Relaxed structures from a DFT study of N on O's site near the interface of amorphous Al2O3 on amorphous InGaZn4O7

They can include metastable forms and reference structures, such as a clean host or a free molecule. Learned potentials proposed many of the starting structures, and made any amorphous part.

A periodic cell (Al104Ga22In22NO309Zn88, charge +5), relaxed in HSE06:
546
Lattice="11 11 0 -11 11 0 0 0 25.5228" pbc="T T T"
Zn 3.52 4.354 0.021
Al -7.394 12.334 0.015
Zn 0.566 12.364 0.108
Zn 3.616 15.406 0.054
Zn 0.549 1.322 0.169
O -2.467 7.715 0.186
O -5.527 14.863 0.157
O 5.575 14.951 0.174
O -2.411 18.777 0.192
Al -0.322 4.557 0.328
Zn 2.3 17.93 0.282
Zn 2.227 6.979 0.408
Zn -0.508 7.859 0.419
Zn -5.904 8.63 0.378
Zn 5.102 8.66 0.386
Al -0.295 15.616 0.354
Zn -0.451 18.924 0.405
Ga -4.358 11.478 0.476
Ga 6.674 11.505 0.504
In -3.469 5.795 0.635
O -4.016 9.706 0.594
O 7.032 9.74 0.58
In -3.397 16.855 0.671
O -7.799 8.81 0.752
O 3.213 8.852 0.785
O 2.996 5.582 1.421
O -4.977 7.183 1.44
O 6.021 7.211 1.434
Zn -2.392 13.312 1.373
Zn 8.633 13.32 1.396
O 2.997 16.61 1.432
O -7.082 12.862 1.676
O 3.975 12.871 1.662
O -0.569 1.552 1.823
O -0.568 12.571 1.77
O -3.254 14.99 2.037
O -3.229 3.999 2.058
O -0.137 4.449 2.118
O 0.889 7.567 2.111
In -3.256 8.431 2.119
In 7.736 8.461 2.12
O -4.138 12.357 2.075
O 6.892 12.37 2.112
O -0.16 15.497 2.148
O 0.85 18.611 2.091
In -5.306 14.183 2.196
In 5.732 14.188 2.246
Zn 4.465 6.503 2.35
Zn 4.458 17.519 2.37
Zn 1.358 16.725 2.545
Zn 1.365 5.659 2.565
O -2.272 6.619 2.61
Zn -8.648 8.888 2.567
Zn 2.359 8.886 2.592
O -2.327 17.603 2.582
Zn -0.332 10.893 2.681
Zn 10.659 10.893 2.776
O -1.471 9.36 2.944
O -9.349 10.675 3.032
O 1.665 10.696 2.968
Ga -7.955 11.946 3.028
Ga 3.058 11.969 2.987
O -1.499 20.354 2.99
Zn 0.33 13.777 3.122
Zn 0.33 2.777 3.162
O 4.858 4.861 3.315
O 4.877 15.858 3.283
Zn -0.542 7.66 3.487
Zn -0.554 18.66 3.478
In -2.066 4.819 3.631
O -7.22 7.901 3.608
O 3.78 7.891 3.6
In -2.055 15.798 3.595
O -4.033 9.579 3.653
O 6.929 9.559 3.665
O 2.165 2.408 3.831
O -6.634 10.943 3.82
O 4.383 11.002 3.803
Zn -4.72 11.562 3.756
Zn 6.313 11.616 3.829
O 2.171 13.43 3.779
O -5.557 13.456 4.241
Zn -5.721 8.915 4.402
Zn 5.22 8.968 4.392
O 5.498 13.516 4.358
O 1.932 16.435 4.43
O 1.957 5.436 4.461
In 3.442 3.837 4.611
Ga -2.335 10.031 4.585
Ga 8.621 9.969 4.638
In 3.444 14.856 4.579
O -0.806 3.403 4.693
O -0.721 11.175 4.734
O -0.813 14.347 4.687
Zn -5.233 5.692 4.793
O 0.933 8.414 4.845
O 10.252 11.142 4.794
Zn -5.228 16.695 4.796
O 0.9 19.375 4.823
Zn 2.596 7.292 5.045
Zn -9.953 10.332 5.049
Zn 1.074 10.383 4.956
O -1.082 17.285 5.037
Zn 2.568 18.285 5.024
O -1.062 6.348 5.076
O -3.439 15.922 5.233
O -3.426 4.995 5.276
O -3.324 11.484 5.316
O 7.634 11.389 5.375
O -4.66 7.345 5.517
O 6.357 7.315 5.569
In 0.35 4.855 5.738
Zn -6.762 11.38 5.705
Zn 4.23 11.54 5.661
In 0.367 15.802 5.714
O -2.105 8.681 5.847
Ga -2.881 6.864 5.902
Zn 9.375 12.543 5.888
Zn -1.578 12.603 5.86
In -4.535 14.067 5.931
Ga -2.874 17.788 5.899
O -2.126 19.608 5.878
O 2.358 11.218 6.147
O -6.223 15.463 6.09
O 4.613 15.645 6.064
O -5.878 9.688 6.205
O 4.948 9.719 6.173
O -8.625 11.18 6.208
In 6.409 14.231 6.154
In -0.246 8.01 6.548
In -0.251 18.92 6.522
O 1.748 3.588 6.666
O 1.728 14.56 6.713
O 3.28 7.615 6.824
Zn -4.328 10.724 6.835
O 3.171 18.696 6.814
Zn 1.466 1.662 6.939
Zn 6.533 10.769 6.876
O -5.615 12.44 6.971
O 5.329 12.45 7.01
Zn 1.466 12.653 6.976
Zn -5.83 7.984 7.097
O 8.147 13.45 7.12
O -2.889 13.563 7.113
Zn 5.338 8.081 7.178
Zn 2.895 9.565 7.252
O 0.516 17.138 7.39
O 0.458 6.184 7.451
Zn -8.335 9.543 7.451
O -0.337 1.471 7.564
O -0.363 12.417 7.572
O 0.699 20.349 7.581
O 0.909 9.235 7.705
O -2.345 17.753 7.739
O -2.407 6.874 7.755
Zn 4.647 5.121 7.868
Zn 4.624 16.088 7.967
Zn 2.177 6.915 8.212
O 6.207 15.033 8.189
Zn 2.254 17.757 8.22
O 6.659 9.579 8.402
Zn -1.346 2.84 8.497
Ga 1.9 3.847 8.504
O 5.637 6.678 8.5
O -5.455 6.777 8.53
Zn 0.128 10.771 8.537
Zn -6.839 12.102 8.468
Zn -0.096 21.79 8.53
O -4.078 9.979 8.566
Zn 4.175 12.174 8.555
Zn -4.085 13.11 8.588
Zn -1.312 13.812 8.569
Ga 1.888 14.792 8.566
Zn 6.951 13.322 8.719
Zn -3.752 5.623 8.778
O 3.833 10.262 8.829
O -5.141 14.883 8.841
O -7.238 10.264 8.899
O -8.472 13.129 8.853
O 2.504 13.09 8.927
Zn -3.775 16.536 8.944
Zn -0.82 16.679 8.862
O 3.039 5.189 8.956
Zn -0.816 5.747 8.963
In 8.225 8.418 8.988
In -2.8 8.471 9.123
O 3.05 16.092 9.097
O -2.24 4.447 9.28
O -2.287 15.404 9.365
O 0.391 4.011 9.508
O 0.298 14.988 9.45
O -1.422 9.992 9.564
O 9.379 10.026 9.617
O -5.445 12.392 9.885
O 5.693 12.38 9.875
O 2.398 18.664 9.871
O 2.332 7.567 10.014
O -2.51 12.95 10.027
Zn 5.638 10.248 10.07
Zn -5.384 10.294 10.105
O -9.979 10.9 10.141
O 8.547 12.99 10.085
O 1.222 10.963 10.248
Zn 5.561 7.275 10.349
O -0.513 17.962 10.281
O -0.73 7.061 10.413
Zn -5.546 7.308 10.395
Ga -5.755 14.128 10.44
O -3.467 18.063 10.425
O -3.531 7.084 10.48
In 2.84 9.561 10.53
In -8.243 9.581 10.645
Ga -2.498 11.203 10.55
Ga 8.43 11.265 10.716
In -9.08 12.643 10.814
Zn 3.301 5.487 10.9
Ga -2.618 3.675 10.975
Ga 0.92 7.228 11.116
O 4.722 8.788 11.135
In 2.241 12.69 11.056
Ga -2.66 14.596 11.065
Ga 1.118 18.188 11.061
O -6.305 8.9 11.243
Zn -0.148 9.905 11.152
Zn 3.417 16.121 11.183
Zn -0.305 20.83 11.241
O -3.79 10.205 11.271
Ga 5.406 13.435 11.337
O -7.408 14.41 11.252
O 7.059 10.367 11.417
O 3.742 14.209 11.428
O 6.611 14.829 11.38
Zn 0.215 15.484 11.425
Zn 0.329 4.352 11.481
O -4.418 14.852 11.477
O 3.661 11.238 11.583
Zn -1.946 17.911 11.659
O -7.881 11.298 11.843
O -1.496 4.825 11.882
O -6.117 6.158 11.932
O 4.836 6.16 11.903
Zn -2.189 6.807 11.905
O -1.329 11.129 12.004
O 0.637 13.641 12.043
O -1.646 15.927 11.986
O 1.107 19.77 11.983
O 0.589 2.539 12.149
O 1.655 5.766 12.089
O 0.931 8.726 12.123
O 9.628 11.189 12.11
O 1.664 16.709 12.062
Ga -0.689 12.644 12.74
Zn -4.713 5.192 12.789
Zn -4.762 16.251 12.753
O -1.704 19.455 12.772
Zn 4.753 7.986 12.915
O -2.338 13.554 12.901
Ga -0.932 1.691 12.98
Zn -6.232 7.894 12.978
Zn -3.31 9.563 12.96
O -2.518 2.649 13.109
Zn 7.73 9.565 13.073
O 5.513 12.668 13.147
O -5.515 12 13.155
Zn -7.342 14.424 13.175
Al 3.999 11.587 13.251
Al -7.308 11.479 13.439
O -1.996 8.212 13.489
O 2.722 12.677 13.618
O -3.166 5.972 13.718
N -4.859 12.92 13.682
Zn 0.012 19.534 13.681
Zn -1.836 4.585 13.825
Al 2.172 6.251 13.826
O 3.078 7.758 13.839
Zn -0.103 8.484 13.833
O -5.379 14.009 13.777
Zn -1.98 15.497 13.885
O 3.08 18.579 13.891
Zn 4.201 14.185 13.968
O 6.297 8.347 14.093
O -4.664 8.501 14.073
O -7.98 12.879 14.145
Zn 1.409 13.997 14.098
Al 2.089 17.118 14.078
Ga 7.019 13.315 14.217
O 2.754 15.472 14.207
Zn 1.255 2.602 14.283
O 3.024 4.775 14.338
O 4.176 10.181 14.286
O -3.768 16.151 14.344
O -6.87 10.093 14.435
Ga -2.757 12.462 14.357
O 6.143 14.986 14.408
O 0.44 17.802 14.402
O -0.082 1.209 14.468
O -0.21 3.989 14.505
O -0.813 12.075 14.469
O -0.337 14.887 14.543
O 0.671 6.811 14.559
O -3.601 10.771 14.59
O 1.074 9.836 14.67
O 7.16 10.701 14.67
Al -3.215 7.42 14.834
O 1.241 20.716 14.75
Al 2.724 9.185 14.863
Al -8.182 8.939 14.978
Al -5.196 9.923 15.172
Al 5.65 9.932 15.309
Al 7.096 7.614 15.484
Al -10.708 10.957 15.586
Al 0.04 10.97 15.561
Al -4.828 5.081 15.907
O 7.783 12.917 15.874
O 4.2 13.803 15.891
Al -4.605 15.722 15.922
O 9.661 10.334 16.002
O -4.385 6.781 16.061
O -1.439 10.118 16.141
Al 8.104 11.196 16.079
O -3.022 12.632 16.137
O 4.476 16.43 16.078
O 2.07 16.986 16.092
O -2.288 18.707 16.139
Al -0.074 3.943 16.221
Al 3.11 4.383 16.162
O -6.119 14.654 16.16
Al 3.092 15.248 16.164
Al 0.476 17.719 16.165
O 1.648 3.317 16.253
O 6.115 6.403 16.33
Al 0.77 6.711 16.301
O -1.972 7.393 16.289
O 1.536 14.223 16.261
Al -0.11 14.904 16.258
O 2.486 6.12 16.373
Al -3.059 10.813 16.385
O 3.137 8.939 16.505
O -5.548 11.381 16.545
O -7.812 8.492 16.6
O -4.316 9.282 16.635
O 5.322 11.156 16.638
O -3.286 4.5 16.721
O 6.298 8.839 16.651
O -0.63 16.536 16.823
O -0.357 5.524 16.92
O 0.823 11.587 16.912
O -3.214 15.242 16.869
O -10.019 11.63 16.963
Al -1.332 19.88 17.029
O 0.5 8.252 17.131
Al 4.8 12.786 17.136
Al -5.999 13.032 17.116
O 0.353 19.254 17.054
O -1.048 2.97 17.214
Al -1.201 8.726 17.165
O -0.999 13.982 17.38
Al 3.52 17.335 17.406
Al 1.698 2.041 17.54
Al -2.159 5.753 17.466
Al 1.619 12.949 17.532
Al 8.053 13.836 17.455
Al -2.815 13.575 17.632
Al -4.59 7.574 17.723
Al -2.175 16.422 17.707
Al 2.047 8.893 17.83
O 7.697 10.905 17.782
Al 3.37 6.253 17.93
Al 6.271 7.4 17.946
O -7.59 12.649 17.876
Al 1.976 19.678 17.886
O 3.273 12.504 18.005
O 3.153 15.589 17.967
O 3.224 4.516 18.064
Al 6.048 10.264 18.052
Al -4.972 10.414 18.076
O -3.306 11.019 18.108
O 6.155 13.609 18.057
O -4.688 13.548 18.219
O -5.954 6.575 18.372
O -3.242 6.712 18.55
O 4.95 6.469 18.637
O -3.288 17.527 18.551
O 2.429 18.149 18.587
O 2.426 7.407 18.73
O -1.501 20.45 18.695
O -1.44 9.413 18.779
O -8.713 10.124 18.817
O -5.233 8.886 18.926
O 1.148 2.932 18.953
O -1.834 4.656 19.016
O 2.196 10.171 18.974
O 8.783 12.951 18.968
O 1.16 13.868 18.979
Al -0.791 3.135 19.072
O 5.85 8.802 19.068
Al 8.931 11.179 19.215
O -2.08 12.91 19.18
Al -0.683 14.079 19.222
O -1.767 15.588 19.241
Al -7.624 11.469 19.26
Al -2.008 11.14 19.397
O 5.14 11.225 19.371
O -5.866 11.294 19.405
Al 3.355 11.449 19.403
Al 2.54 15.113 19.523
Al 2.557 4.08 19.696
Al 5.753 14.131 19.698
Al -5.16 14.092 19.806
O -4.538 4.725 20.026
O 1.172 5.353 20.04
Al -5.794 5.964 20.019
Al -2.843 5.67 20.1
O 3.96 14.041 20.145
O 1.158 16.253 20.055
O 0.761 19.448 20.063
Al -0.971 19.544 20.083
Al -0.956 8.537 20.191
O 10.683 11.302 20.235
O -6.966 14.015 20.197
O -4.495 15.69 20.193
Al -2.822 16.628 20.233
Al 5.224 5.88 20.28
O 0.755 8.463 20.329
Al 2.053 17.925 20.303
Al 1.957 7.057 20.421
Al -9.792 10.192 20.387
O -0.302 11.263 20.383
O -1.642 7.012 20.485
Al -6.005 8.661 20.523
O -1.73 18.063 20.456
Al 5.02 8.642 20.636
Al 1.204 10.199 20.558
O 7.791 10.831 20.561
O 3.599 16.566 20.61
O 3.587 5.508 20.695
O -3.195 10.773 20.688
O -8.546 11.483 20.773
O -0.494 3.093 20.9
O -7.714 8.334 20.937
Al 6.162 11.383 20.938
O 2.473 11.464 20.939
Al -4.828 11.341 20.982
O -0.399 14.034 21.036
O -5.136 7.206 21.117
O 3.321 8.317 21.055
O 5.97 13.117 21.142
O -4.947 13.085 21.238
O 5.88 7.185 21.255
Al 0.512 4.455 21.395
Al 0.616 15.396 21.471
Al -0.248 1.484 21.626
O -5.704 9.961 21.652
O 5.309 10.007 21.667
O -1.437 20.217 21.664
O -1.435 9.191 21.758
Al -0.226 12.44 21.784
Al -6.596 13.581 21.918
Al 4.325 13.625 21.882
O 2.12 3.804 21.963
O -2.648 5.564 22.007
O 2.217 14.788 22.071
O -2.584 16.582 22.067
O 1.829 17.623 22.106
O 1.834 6.627 22.181
Al -1.97 7.284 22.221
Al 8.455 10.522 22.227
Al -1.961 18.329 22.205
O -10.015 10.072 22.32
Al -2.565 10.468 22.338
Al 3.258 5.312 22.537
O 0.953 10.133 22.499
O 9.259 12.169 22.512
Al 3.313 16.344 22.492
Al -8.638 11.327 22.556
O -1.751 12.131 22.607
Al -8.035 8.078 22.707
Al 2.371 11.356 22.721
Al 3.006 8.049 22.817
O -6.995 12.108 22.767
O 4.021 12.159 22.845
O -6.279 15.072 22.849
O 4.736 15.097 22.818
O 1.076 1.626 22.888
O -0.244 4.841 22.956
Al -5.021 7.244 23.033
O 7.654 7.946 23.044
O -3.369 7.972 22.99
O -4.173 11.312 23.02
O 6.858 11.348 22.959
O 1.087 12.662 23.044
O -0.187 15.84 22.998
O -6.779 6.853 23.102
Al 5.993 7.234 23.149
O 4.228 6.791 23.198
Al -2.064 4.605 23.332
O -0.573 7.479 23.336
O -0.546 18.513 23.268
Al -0.356 20.329 23.35
Al -0.381 9.301 23.448
Al -5.942 10.523 23.398
Al 5.086 10.559 23.403
O -3.435 14.416 23.42
O 7.557 14.396 23.394
Al -2.015 15.602 23.373
O -7.74 9.841 23.468
O 3.294 9.824 23.518
Al -3.127 12.69 23.542
Al 7.918 12.684 23.538
Al 0.829 17.374 23.645
Al 1.618 3.246 23.722
Al 0.811 6.34 23.685
Al 1.686 14.324 23.804
O 8.988 9.979 23.893
O -2.033 9.935 23.994
Al -4.95 15.235 24.034
Al 6.06 15.246 23.985
O 2.25 5.046 24.076
O -5.246 8.857 24.095
O 5.771 8.875 24.105
O 2.325 16.139 24.099
O -4.459 5.91 24.175
O 1.94 18.875 24.18
O 1.941 7.853 24.253
O -4.448 16.889 24.259
Al -3.317 8.86 24.576
Al 7.742 8.911 24.567
O -8.001 13.703 24.703
O 3.066 13.773 24.765
Al -8.87 9.565 24.982
Al 2.123 9.563 25.016
O 0.373 3.142 25.066
O -1.934 4.74 25.121
O -5.969 11.38 25.09
O 5.08 11.397 25.1
O 0.452 14.222 25.14
O -1.905 15.751 25.15
O 0.313 20.552 25.06
O 0.306 9.508 25.163
O -3.015 12.484 25.257
O 8.024 12.489 25.262
O 0.353 6.122 25.447
O 2.195 11.339 25.412
O 0.37 17.171 25.424
O -8.829 11.304 25.501
Al 3.651 12.355 25.518
